{"formula": "Co2FeGe4MnSc2", "sg": "C222, #21", "xc": "MACE-MPA-0 (machine-learned potential)", "remark": "not the ground state", "shear modulus (VRH average) [GPa]": 50.27, "aggregate Young's modulus Y (VRH) [GPa]": 131.9, "highest Γ-point phonon frequency of the simulation cell [cm-1]": 291.7, "excess enthalpy over a mechanical mixture of I-4m2 ScCoFeGe2 and I-4m2 ScCoMnGe2 [meV per atom]": 7.550, "Voigt-Reuss-Hill Poisson ratio ν_VRH": 0.311, "polycrystalline longitudinal sound velocity [km/s]": 5.234}
{"formula": "C5Si4Zr", "sg": "P3m1, #156", "xc": "SevenNet-0 (machine-learned potential)", "shear modulus (VRH average) [GPa]": 73.39, "aggregate Young's modulus Y (VRH) [GPa]": 196.2, "elastic stiffness coefficient c11 [GPa]": 344.5, "elastic stiffness coefficient c12 [GPa]": 135.3, "elastic stiffness coefficient c13 [GPa]": 113.1, "elastic stiffness coefficient c33 [GPa]": 394.6}
{"formula": "BaCa2O6Se", "sg": "R-3, #148", "xc": "MACE-MPA-0+D3(BJ) (machine-learned potential)", "shear modulus (VRH average) [GPa]": 41.76, "aggregate Young's modulus Y (VRH) [GPa]": 109.2, "elastic stiffness coefficient c11 [GPa]": 175.8, "elastic stiffness coefficient c12 [GPa]": 72.70, "elastic stiffness coefficient c13 [GPa]": 49.51, "elastic stiffness coefficient c33 [GPa]": 159.2}
{"formula": "F6RuSb", "sg": "R-3, #148", "xc": "PET-OMat-S (machine-learned potential)", "shear modulus (VRH average) [GPa]": 15.29, "aggregate Young's modulus Y (VRH) [GPa]": 35.27, "elastic stiffness coefficient c11 [GPa]": 33.53, "elastic stiffness coefficient c12 [GPa]": -3.71, "elastic stiffness coefficient c13 [GPa]": 16.89, "elastic stiffness coefficient c33 [GPa]": 45.59}
{"formula": "Al4P3ScSe3", "sg": "Pmm2, #25", "xc": "MACE-MPA-0 (machine-learned potential)", "shear modulus (VRH average) [GPa]": 22.05, "aggregate Young's modulus Y (VRH) [GPa]": 57.77, "Voigt-Reuss-Hill Poisson ratio ν_VRH": 0.310, "polycrystalline longitudinal sound velocity [km/s]": 5.144, "S-wave velocity of the polycrystalline material [km/s]": 2.698, "Debye temperature ΘD from the average sound velocity [K]": 311.2}
{"formula": "NiSbSe", "sg": "Pmn2_1, #31", "xc": "PET-OMat-S (machine-learned potential)", "shear modulus (VRH average) [GPa]": 36.57, "aggregate Young's modulus Y (VRH) [GPa]": 96.36, "Voigt-Reuss-Hill Poisson ratio ν_VRH": 0.317, "polycrystalline longitudinal sound velocity [km/s]": 4.347, "S-wave velocity of the polycrystalline material [km/s]": 2.248, "Debye temperature ΘD from the average sound velocity [K]": 276.8}
{"formula": "AsP3Te6", "sg": "Cm, #8", "xc": "rVV10", "shear modulus (VRH average) [GPa]": 17.81, "aggregate Young's modulus Y (VRH) [GPa]": 44.19, "highest Γ-point phonon frequency of the simulation cell [cm-1]": 267.8, "excess enthalpy over a mechanical mixture of C2/m As2Te3 and C2/m P2Te3 [meV per atom]": 2.952, "Voigt-Reuss-Hill Poisson ratio ν_VRH": 0.241}
{"formula": "CaCd4O6Sr", "sg": "C2, #5", "xc": "DFT (PBEsol)", "shear modulus (VRH average) [GPa]": 53.85, "aggregate Young's modulus Y (VRH) [GPa]": 141.4, "highest Γ-point phonon frequency of the simulation cell [cm-1]": 460.4, "excess enthalpy over a mechanical mixture of C2/m SrCa5O6 and C2/m SrCd5O6 [meV per atom]": -8.510, "Voigt-Reuss-Hill Poisson ratio ν_VRH": 0.313, "polycrystalline longitudinal sound velocity [km/s]": 5.365}
{"formula": "Ca3SiO5", "sg": "P-43m", "xc": "MACE-MPA-0 (machine-learned potential)", "shear modulus (VRH average) [GPa]": 40.16, "aggregate Young's modulus Y (VRH) [GPa]": 106.3, "elastic stiffness coefficient c11 [GPa]": 137.5, "elastic stiffness coefficient c12 [GPa]": 81.92, "elastic stiffness coefficient c44 [GPa]": 51.43, "Voigt-Reuss-Hill Poisson ratio ν_VRH": 0.324, "observed": "Ca3SiO5 (phase not stated): Young's modulus = 135 GPa"}
{"formula": "ScSbO4", "sg": "C2/m", "xc": "SevenNet-l3i5 (machine-learned potential)", "shear modulus (VRH average) [GPa]": 46.53, "aggregate Young's modulus Y (VRH) [GPa]": 125.3, "Voigt-Reuss-Hill Poisson ratio ν_VRH": 0.347, "polycrystalline longitudinal sound velocity [km/s]": 6.635, "S-wave velocity of the polycrystalline material [km/s]": 3.212, "Debye temperature ΘD from the average sound velocity [K]": 444.3}
{"formula": "Au2GaSnSr", "sg": "I-4m2, #119", "xc": "PET-MAD-S 1.6 (machine-learned potential)", "shear modulus (VRH average) [GPa]": 17.01, "aggregate Young's modulus Y (VRH) [GPa]": 47.09, "elastic stiffness coefficient c11 [GPa]": 91.97, "elastic stiffness coefficient c12 [GPa]": 41.22, "elastic stiffness coefficient c13 [GPa]": 66.30, "elastic stiffness coefficient c33 [GPa]": 87.53}
{"formula": "CsSe2Y", "sg": "P-3m1, #164", "xc": "PET-OMat-S (machine-learned potential)", "shear modulus (VRH average) [GPa]": 19.04, "aggregate Young's modulus Y (VRH) [GPa]": 48.01, "elastic stiffness coefficient c11 [GPa]": 61.18, "elastic stiffness coefficient c12 [GPa]": 20.52, "elastic stiffness coefficient c13 [GPa]": 15.49, "elastic stiffness coefficient c33 [GPa]": 76.03}
{"formula": "CuAu-ordered copper indium ditelluride", "xc": "DFT (PBEsol)", "shear modulus (VRH average) [GPa]": 20.25, "aggregate Young's modulus Y (VRH) [GPa]": 53.65, "elastic stiffness coefficient c11 [GPa]": 82.34, "elastic stiffness coefficient c12 [GPa]": 27.69, "elastic stiffness coefficient c13 [GPa]": 42.57, "elastic stiffness coefficient c33 [GPa]": 68.79, "observed": "CuInTe2 (chalcopyrite, I-42d): Young's modulus = 64 GPa (ultrasound)"}
{"formula": "AsBr3Sb2Sr6", "sg": "C2/m, #12", "xc": "PET-OMat-S+D3(BJ) (machine-learned potential)", "shear modulus (VRH average) [GPa]": 14.96, "aggregate Young's modulus Y (VRH) [GPa]": 37.48, "highest Γ-point phonon frequency of the simulation cell [cm-1]": 158.4, "excess enthalpy over a mechanical mixture of R-3m Sr2SbBr and R-3m Sr2AsBr [meV per atom]": 3.808, "Voigt-Reuss-Hill Poisson ratio ν_VRH": 0.253, "polycrystalline longitudinal sound velocity [km/s]": 3.229}
{"formula": "MgPb4S5", "sg": "R-3m, #166", "xc": "DFT (PBEsol)", "shear modulus (VRH average) [GPa]": 31.61, "aggregate Young's modulus Y (VRH) [GPa]": 81.22, "elastic stiffness coefficient c11 [GPa]": 97.31, "elastic stiffness coefficient c12 [GPa]": 40.33, "elastic stiffness coefficient c13 [GPa]": 48.55}
{"formula": "Hg2Mn2SeTe3", "sg": "P3m1, #156", "xc": "MACE-MPA-0 (machine-learned potential)", "remark": "not the ground state", "shear modulus (VRH average) [GPa]": 12.64, "aggregate Young's modulus Y (VRH) [GPa]": 34.25, "elastic stiffness coefficient c11 [GPa]": 58.29, "elastic stiffness coefficient c12 [GPa]": 34.93, "elastic stiffness coefficient c13 [GPa]": 26.73, "elastic stiffness coefficient c33 [GPa]": 61.23}